DFT results

## (131)-oriented Ga2 Pd1 Tm1 surface (Cmcm)
DFT (r2SCAN) results
specific surface energy: 1.41 J m⁻²

## HoNi4In6 (I-42m), (211) surface, no spin
DFT (r2SCAN) results
specific surface energy: 1.27 J m⁻²